DFT results

When a surface Hf atom (bonded to 6 O, and to O of the adsorbate; 1.9 Å below the adsorbate-free surface's top heavy atom; one of 2 alike) beside the adsorbed product of the step Fe(CO)5 → Fe(CO)4* + CO on hydroxylated monoclinic HfO2(-111), with 2.3 terminal OH and 2.3 bridging OH per nm² (coverage 0.76 per nm²) is calculated with r2SCAN ΔSCF on r2SCAN+rVV10 geometries (remark: its lab check passed, but had no case like this; its calibration, in a metal, may not carry over; the product may have lower forms; less sure, as electrons probably drifted into a level that the hole pulls down; less sure for a transition metal in a compound), the Hf 4f7/2 binding energy (referenced to the vacuum level of the adsorbate-free surface, calibrated to one measured line) is 21.55 eV.

When a Ga atom (bonded to 5 O; 2.42 Å from the defect) at interstitial H (charge -1; as a hydroxyl; nearest metals Ga at 2.4 Å, Ga at 2.4 Å, Ga at 2.9 Å, Ga at 3.3 Å and Ga at 3.4 Å) in amorphous Ga2O3 is calculated with HSE06 on r2SCAN geometries (remark: such values missed their lab check; a learned potential made the glass; metals trap two of the electrons; includes a lasting rearrangement of the glass), the C_Q(⁷¹Ga) is -26.0 MHz.

When the reaction CH* + O* → OH* + C* on Ir(100) is calculated with rev-vdW-DF2 (remark: this method missed its lab check), the activation energy relative to the separately adsorbed reactants is 1.48 eV.

We ran PBEsol on HSE06 geometries on the (N_O–N_O) defect complex in MgO (Fm-3m) (charge +3, spin 1/2, about C2v symmetry, nucleus: O with 6 Mg at 2.07 to 2.15 Å, 2.87 Å from the atom with the most spin, mean of 4 alike) and found that its ¹⁷O isotropic hyperfine coupling constant is -3.13 MHz, its uniaxial hyperfine constant b of the oxygen-17 nucleus (A∥ = a + 2b) is -1.52 MHz, its C_Q(¹⁷O) is 0.50 MHz and its spin-up minus spin-down electron count in the atom's Voronoi cell is 0.008 electrons.

When solid Er(C5H4SiMe3)3 (C5H4SiMe3 has SMILES C[Si](C)(C)c1cc[cH-]c1) (molecular crystal, space group Pbca, 8 formula units per primitive cell, an ordered model of a disordered crystal) is calculated with r2SCAN-D4//rev-vdW-DF2 (remark: the same calculation in rev-vdW-DF2 missed its lab check on differences between like compounds), the sublimation energy excluding zero-point and thermal contributions is 132.3 kJ/mol, the enthalpy of sublimation at 298 K, estimated as the static sublimation energy minus 2RT is 127.3 kJ/mol and the D4 London dispersion contribution to the sublimation energy (no vibrations) is 96.5 kJ/mol.

We ran r²SCAN on Al3Pd2 (P-3m1) (D5_13, shear on the (10-11) plane in the [-12-10] direction, remaining stresses relaxed to zero) (remark: the indices depend on the axes' setting, which may be turned 180° about c from the usual one) and found that its Pd-Al bond length (most elongated bond of this type) under a shear strain of 17.5% is 2.787 Å and its Pd-Al bond length (most elongated bond of this type) under a shear strain of 21% is 2.839 Å.

We ran HSE06 on the (N_As–Se_As) defect complex in zinc-blende GaAs (charge 0, spin 1/2, about Cs symmetry, nucleus: Ga with 4 As at 2.45 to 2.47 Å, 7.61 Å from the atom with the most spin, mean of 2 alike) (remark: this charge is never the stable one; the cell is far too small for this state; rough, as it's sensitive to the k-mesh; the isotropic part lacks core polarization) and found that its ⁶⁹Ga principal hyperfine coupling constant (smallest in magnitude) is 146 MHz, its middle principal value of A(⁶⁹Ga) by magnitude is 148 MHz and its largest-magnitude principal value of the ⁶⁹Ga hyperfine tensor is 153 MHz.

We ran r2SCAN+rVV10 on the band of the umbrella of SiH3 bonded to Si (one mode per cell) at the reacting site after the step Si2H6(g) → Si2H5* + H* (at two neighbouring top atoms (bare Si and bare Si)) on H-terminated Si(111) (apart from the reaction site) (slab model with a cell area of 1.2 nm²) (remark: not checked against measurements; the product may have lower forms) and found that its I_IR per cell (E ⊥ surface) is 41 km/mol.

When a C atom (in CH3; bonded to 3 H, and to Si of the surface) of reacted AlMe2Cl (split into CH3AlCl2 (with Cl from the slab, on Cl) and CH3 (on Si)) on α-cristobalite SiO2(101) with 4.9 Cl per nm² (coverage 0.61 per nm²) is calculated with r2SCAN ΔSCF on r2SCAN+rVV10 geometries (remark: not checked against measurements; other products may be lower), the C 1s core-level shift with respect to C bound to 3 H and Al in gaseous dimethylaluminum chloride is -0.21 eV, the initial-state C 1s CLS vs. C bonded to 3 H and Al in gas-phase AlMe2Cl is 0.58 eV and the screening contribution to the C 1s CLS relative to gas-phase DMACl (C bonded to 3 H and Al) is -0.79 eV.

When a freestanding 0.94 nm thick membrane with (112) surface orientation, made of HfAl3 (I4/mmm) (Al3Ti-type (D0₂₂), 4 atomic layers, at 300 K, current direction [1-10]) is calculated with PBEsol on rescaled r2SCAN geometries (remark: not checked against measurements), the conductance per unit width in the ballistic limit is 4.30 G₀/nm, the area-specific ballistic conductance G_bal/A is 0.355 ×10¹⁵ S/m², the ratio of ballistic conductance per cross-sectional area to that of the bulk is 0.768 and the conductivity normalised by its bulk value at the same constant τ is 0.385.

When Co on Hf's site in HfZrO4 (Pc) (polar orthorhombic phase, Hf and Zr in alternate (001) planes, charge -1, spin 2, about C1 symmetry, nucleus: O with 2 Zr at 2.00 to 2.13 Å and 1 Co at 2.01 Å, 2.01 Å from the atom with the most spin) is calculated with HSE06, the ¹⁷O A-tensor eigenvalue of smallest magnitude is -9.03 MHz, the ¹⁷O HFC principal value A_ii (second largest in magnitude) is -10.4 MHz, the ¹⁷O principal hyperfine coupling constant (largest in magnitude) is -24.6 MHz and the core spin-polarisation contribution to A_iso(¹⁷O) is 3.99 MHz.

We ran r²SCAN on an O atom (neighbours Zn at 2.01 Å (which has 3 O), In at 2.05 Å (6 O), Zn at 2.09 Å (4 O), In at 2.18 Å (6 O); 2.76 Å from the defect) at an O vacancy (charge 0; the missing O was bonded to 1 In and 2 Zn; nearest metals Zn at 1.6 Å, Zn at 1.6 Å, In at 1.8 Å, In at 3.1 Å and In at 3.6 Å) in amorphous In-Zn oxide (In:Zn = 5:1) (remark: such values missed their lab check; a learned potential made the glass) and found that its ¹⁷O quadrupolar coupling constant C_Q is 2.97 MHz and its asymmetry η_Q of the quadrupole coupling tensor is 0.80.

We ran r2SCAN+rVV10 on a shorted metal-ferroelectric-metal structure of Pca2_1 HfO2(111) with Ru(0001) as top and bottom electrodes (6 cation planes thick, hcp Ru strained to fit the film, abrupt single-domain model, polarization counted from cubic fluorite, polarized from bottom to top, with one O vacancy just above cation plane 4 from the bottom (by its place in the cubic fluorite), on a site that is threefold in the bulk, one per 45 Å², neutral cell) (remark: not checked against measurements; the defect may be spread over several sites) and found that its ΔN_e (Bader, defect to bottom electrode's own atoms) is 0.40 and its number of electrons accepted from the defect by the atoms of the top electrode itself, from Bader charge analysis is 0.26.

We ran r2SCAN-D4//ωB97X-D3(BJ) on the gas-phase abstraction Pt(MeCp)(CH3)3 + Br → Pt(cyclo[C(CH2)CHCHCHCH])(CH3)3 + HBr (remark: the same calculation in ωB97M-V missed its lab check on activation energies; the saddle lies below the separated products) and found that its ΔH‡(298 K) relative to separated reactants on the doublet surface is -33.1 kJ/mol.

When the second intermediate in the aqueous cleavage of the Si-Si bond of Si(NH2)3-SiH3 (a cluster model of silicon-rich nitride) by F⁻ (3 further explicit waters, etchant at 1 mol/L, associative path; at this point: with the bond broken and a new group on the center) is calculated with ωB97M-V/SMD//B3LYP-D4, the intrinsic atomic orbital (IAO) charge on the Si center is 1.85 e, the leaving Si atom charge (IAO) is -0.31 e and the Wiberg bond index of the newly formed Si–F bond is 0.60.

When the reaction Hf(NH2)3* + F* → Hf vacancy + HfF(NH2)3(g) at a top Hf atom (originally bonded to 6 F) on HfF4(100) (1.52 nm² cell) is calculated with HSE06-D3(BJ)//r2SCAN+rVV10 (remark: not checked against measurements), the energy change on desorption of the etch product is 4.41 eV.

When interstitial H near the interface of HfO2/SiO2 on Si(001) (model 2) (0.6 Å into the Si from interface 4, the lower (001) face of Si against SiO2, bonded to 1 O at charge +1, bonded to 1 Hf + 1 Si at charge -1) is calculated with HSE06 (remark: one site in one model; its depth differs with its charge), the total spin magnetisation in charge state -1 is 0.00 Bohr magnetons, the H–Si bond length, the shortest bond of the H atom, in charge state -1 is 1.465 Å and the IAO charge on the hydrogen atom (q = -1) is -0.19 e.

We ran r2SCAN-D4/SMD//B3LYP-D4 on oxidation by aqueous ClO⁻ of the Ge–Ge bond in germanium modeled as a GeH(OH)2–GeH3 cluster (stepwise oxidative pathway, 1 M etchant, 3 added explicit waters) (remark: this method missed its lab check; the change with temperature is unreliable; only the oxidant's O transfer was searched, and its Cl transfer may be much faster; ωB97M-V's barriers for Ge and SiGe are far above those from measured etch rates) and found that its log₁₀(k_TST/s⁻¹) per bond (80 °C, [etchant] = 1 M) is 5.1.

We ran r²SCAN on a P_N center in 2H-AlN (overall spin moment 1 μB when the defect charge is +1, 0 μB when it is 0) (remark: this method missed its lab check) and found that its charge-state transition level (+1/0) referenced to the VBM is 0.48 eV and its charge-state transition level (+1/0) under the CBM is 4.43 eV.

We ran HSE06 on r2SCAN geometries on an In atom (bonded to 6 O; to 5 O without the defect; 3.82 Å from the defect) at an O vacancy (charge 0; the missing O was bonded to 2 In and 1 Ga; nearest metals In at 1.7 Å, Ga at 1.8 Å, In at 2.6 Å, Zn at 3.7 Å and Ga at 3.8 Å) in amorphous oxide with a metal composition of In:Ga:Zn = 10:1:1 (remark: such values missed their lab check, which had only other elements; a learned potential made the glass) and found that its QCC C_Q for In-115 is 324 MHz.

When Re on Y's site in YAG (Y3Al5O12) (Ia-3d) (in the growth that favours it most, with chemical potentials relative to the elements of 0 eV for Re and -6.38 eV for Y) is calculated with r2SCAN with HSE06 band edges (remark: not checked against measurements), the defect formation energy of the +2 charge state for E_F at the valence band edge is -3.11 eV, the defect formation energy of the +1 charge state for E_F at the valence band edge is -0.45 eV, the defect formation energy of the 0 charge state for E_F at the valence band edge is 3.51 eV, the defect formation energy of the -1 charge state for E_F at the valence band edge is 8.48 eV, the defect formation energy of the -2 charge state for E_F at the valence band edge is 14.20 eV and the ΔH_f (E_F = E_VBM + E_g/2) is 2.67 eV.

When the gas-phase protolysis MoH2(EtCp)2 + HCl → MoH(EtCp)2Cl + H2 is calculated with transition-state theory with Eckart tunneling on ωB97M-V//ωB97X-D3(BJ) (remark: this method missed its lab check on rates), the log10(k_∞/k_coll) at 100 °C is -18.8, the log10(k_∞/k_coll) at 200 °C is -15.6, the log10(k_∞/k_coll) at 300 °C is -13.6 and the log10(k_∞/k_coll) at 400 °C is -12.1.

When an adlayer of Al(CH3) on Rh(100) (1.16 nm² cell) is calculated with RPBE//rev-vdW-DF2 (remark: not checked against measurements; the surface itself rearranges; a forced packing, past saturation), the mean energy of formation per adsorbate from Al(s), CH4(g) and H2(g) at 13.8 per nm² is 0.54 eV.

When polar orthorhombic (Pca21) Hf0.5Zr0.5O2 with Ba on 3.12% of the cation sites and W on 3.12% of the cation sites (stress-free, one quasi-random Hf15Zr15BaWO64 cell, uniform polarization reversal with the polar and spacer layers swapping roles) is calculated with r2SCAN+rVV10 (remark: not checked against measurements), the ΔE_sw (switching barrier) is 47.9 meV per formula unit, the energy of the switched state referenced to the as-built state, dopants staying on the same sites is 0.3 meV per formula unit and the ferroelectric polarization P_s along c, half of the total reversal 2P_s is 52.4 μC/cm².